Simulation summary

When BaCaF₂Cl₂ (P4mm, tetragonal) (+1.6% uniaxial strain along [001], other dimensions held) is calculated with SevenNet-0 (machine-learned potential), the strain-induced change in total energy is 0.928 meV per atom and the σ_uniaxial (tensile > 0) is 0.856 GPa.

We ran LDA on TaVO₅ (I4mm, tetragonal) (remark: doubtful: the gap is so narrow that the bands may be crossed or inverted) and found that its calculated energy gap is 0.08 eV.

When Zn3S2Te (P3m1) is calculated with r2SCAN, the effective mass of electrons is 0.16 m_0.

We ran PBEsol on Ta₂RuN₃ (P-6, hexagonal) and found that its mass density is 12.63 g/cm³, its average distance from each atom to its closest neighbor is 2.045 Å, its unit-cell parameter a is 5.106 Å, its lattice parameter c is 2.940 Å and its Ru-site bond length averaged over the 6 nearest neighbours is 2.178 Å.